Simulation summary

Compound, Space group, Functional, Volume [Å³ per atom]
hexagonal HfRu6P4, P-6m2, r2SCAN meta-GGA, 13.6
orthorhombic Ba3RuN3, Cmcm, r2SCAN meta-GGA, 21.3
rhombohedral Rb3NaTh3S8, R-3m, r2SCAN+rVV10, 30.6
orthorhombic CaIrIn3Ga, Pmma, r2SCAN meta-GGA, 22.1
Tl2BaSnTe4, I-42m, r2SCAN+rVV10, 35.1
rhombohedral Ga2Sn3, R-3c, r2SCAN meta-GGA, 24.7
BaLa2WO7, P21/c, r2SCAN meta-GGA, 14.7
MgAg4, Immm, r2SCAN meta-GGA, 17.5
monoclinic NaCoH2BP2O9, P21/c, r2SCAN+U, 10.6
triclinic K2TlVCl6, P-1, r2SCAN+U+rVV10, 28.5
trigonal NaZnVCl6, P-31c, r2SCAN+U, 23.0
trigonal ordered Ta1.5Nb0.5InC, P3m1, r2SCAN meta-GGA, 15.6
La6ScMg5, Cmmm, r2SCAN meta-GGA, 31.5
monoclinic TlMn(SeO4)2, C2/m, r2SCAN meta-GGA, 15.9
tetragonal Ca3Sn2, P43212, r2SCAN meta-GGA, 30.3
monoclinic Tl3Mn2HfTe6, C2/m, r2SCAN+rVV10, 29.7
BaSr2Au4, Immm, r2SCAN meta-GGA, 29.1
rhombohedral Ba2Mg17, R-3m, r2SCAN meta-GGA, 26.6
Y5Mg4Pt2, Pbam, r2SCAN meta-GGA, 25.1
monoclinic Li2CoBr4, P2/m, r2SCAN+U, 23.1
ZrFe10Si2, Immm, r2SCAN meta-GGA, 12.5
orthorhombic NbPd5Pt6, Immm, r2SCAN meta-GGA, 15.2
orthorhombic Pb(OH)At, Pnma, r2SCAN meta-GGA, 23.3
Zr6RhZn, R-3, r2SCAN meta-GGA, 20.5
monoclinic Mg2TaMoO6, P21/m, r2SCAN+U, 10.9
tetragonal CaY2Cu3, P4/mmm, r2SCAN meta-GGA, 21.2
Ca8Ag2Si, Cm, r2SCAN meta-GGA, 33.7
tetragonal Ba2NiZn3Ge4, P-4m2, r2SCAN meta-GGA, 20.9
Fr3Sr2F7, I4/mmm, r2SCAN meta-GGA, 23.6
monoclinic MgFe2I8, C2/m, r2SCAN+U+rVV10, 38.5
Cu3Ni4NbO12, Im-3, r2SCAN+U, 9.1
tetragonal Zr6CuAg, I4/mmm, r2SCAN meta-GGA, 21.0